Simulation summary

formula & case & theory & remark & d_Br-B [Å] & height h above the top non-H atom of the adsorbate-free slab [Å] \\
\hline
bare Cu(111) slab & Br atom (in BBr2; bonded to B) of reacted BBr3 (split into BBr2 (on Cu) and Br (on Cu)), coverage 1.14 per nm² & r2SCAN+rVV10 & other products may be lower & 1.98 & 2.8 \\